First-principles data

At the r2SCAN+rVV10 shifted to the HSE06 gap level, monoclinic CsCuTiSe3 [P2_1/m, no. 11] shows a computed energy difference ΔE (absorption onset minus band gap) of 0.15 eV, a direct absorption onset at α = 10 μm⁻¹ of 1.73 eV, an absorption coefficient at 589 nm from direct transitions of 25 per μm and a η_max of an ideal 0.5 μm thick solar cell (direct transitions only) of 21.0 %.
At the r2SCAN shifted to the HSE06 gap level, monoclinic Ag3F8 [P2_1/c, no. 14] shows a computed energy difference ΔE (absorption onset minus band gap) of 0.02 eV, a direct absorption onset at α = 10 μm⁻¹ of 2.62 eV, an absorption coefficient at 589 nm from direct transitions of 0.00 per μm and a η_max of an ideal 0.5 μm thick solar cell (direct transitions only) of 12.1 %.
According to r2SCAN+rVV10 shifted to the HSE06 gap, triclinic C15H10ClNO4S [P-1, no. 2] has a computed energy difference ΔE (absorption onset minus band gap) of 0.11 eV, a direct absorption onset at α = 10 μm⁻¹ of 2.80 eV, an absorption coefficient at 589 nm from direct transitions of 0.00 per μm and a η_max of an ideal 0.5 μm thick solar cell (direct transitions only) of 7.0 %.
According to r2SCAN shifted to the HSE06 gap, rhombohedral Sr3Th3UN8 [R-3m, no. 166] has a computed energy difference ΔE (absorption onset minus band gap) of 0.32 eV, a direct absorption onset at α = 10 μm⁻¹ of 3.07 eV, an absorption coefficient at 589 nm from direct transitions of 0.00 per μm and a η_max of an ideal 0.5 μm thick solar cell (direct transitions only) of 10.8 %.
At the r2SCAN shifted to the HSE06 gap level, monoclinic Sr2Ag(PO4)2 [C2/m, no. 12] shows a computed energy difference ΔE (absorption onset minus band gap) of 0.12 eV, a direct absorption onset at α = 10 μm⁻¹ of 2.32 eV, an absorption coefficient at 589 nm from direct transitions of 0.00 per μm and a η_max of an ideal 0.5 μm thick solar cell (direct transitions only) of 8.2 %.
At the r2SCAN shifted to the HSE06 gap+SOC level, TlPbSeCl [R3m] shows a computed energy difference ΔE (absorption onset minus band gap) of 0.24 eV, a direct absorption onset at α = 10 μm⁻¹ of 2.28 eV, an absorption coefficient at 589 nm from direct transitions of 6.7 per μm and a η_max of an ideal 0.5 μm thick solar cell (direct transitions only) of 25.7 %.
At the r2SCAN+rVV10 shifted to the HSE06 gap level, Ba4TiP4 [P42/nmc] shows a computed energy difference ΔE (absorption onset minus band gap) of 0.13 eV, a direct absorption onset at α = 10 μm⁻¹ of 1.89 eV, an absorption coefficient at 589 nm from direct transitions of 15 per μm and a η_max of an ideal 0.5 μm thick solar cell (direct transitions only) of 28.8 %.
According to r2SCAN+rVV10 shifted to the HSE06 gap, orthorhombic Ba2BeAs2 [Ibam, no. 72] has a computed energy difference ΔE (absorption onset minus band gap) of 0.11 eV, a direct absorption onset at α = 10 μm⁻¹ of 2.15 eV, an absorption coefficient at 589 nm from direct transitions of 8.7 per μm and a η_max of an ideal 0.5 μm thick solar cell (direct transitions only) of 28.2 %.
According to r2SCAN+U shifted to the HSE06 gap, Ba3U2PuO9 [Cm] has a computed energy difference ΔE (absorption onset minus band gap) of 0.23 eV, a direct absorption onset at α = 10 μm⁻¹ of 2.48 eV, an absorption coefficient at 589 nm from direct transitions of 0.029 per μm and a η_max of an ideal 0.5 μm thick solar cell (direct transitions only) of 16.1 %.
At the r2SCAN+rVV10 shifted to the HSE06 gap level, monoclinic LiScGeS3 [P2_1/m, no. 11] shows a computed energy difference ΔE (absorption onset minus band gap) of 0.12 eV, a direct absorption onset at α = 10 μm⁻¹ of 2.88 eV, an absorption coefficient at 589 nm from direct transitions of 1.3 per μm and a η_max of an ideal 0.5 μm thick solar cell (direct transitions only) of 19.9 %.
According to r2SCAN shifted to the HSE06 gap+SOC, tetragonal Mg2PoS [I-42d, no. 122] has a computed energy difference ΔE (absorption onset minus band gap) of 0.14 eV, a direct absorption onset at α = 10 μm⁻¹ of 3.30 eV, an absorption coefficient at 589 nm from direct transitions of 0.78 per μm and a η_max of an ideal 0.5 μm thick solar cell (direct transitions only) of 18.5 %.
At the r2SCAN+U shifted to the HSE06 gap level, monoclinic UNb2O6 [C2/m, no. 12] shows a computed energy difference ΔE (absorption onset minus band gap) of 0.01 eV, a direct absorption onset at α = 10 μm⁻¹ of 2.04 eV, an absorption coefficient at 589 nm from direct transitions of 15 per μm and a η_max of an ideal 0.5 μm thick solar cell (direct transitions only) of 25.4 %.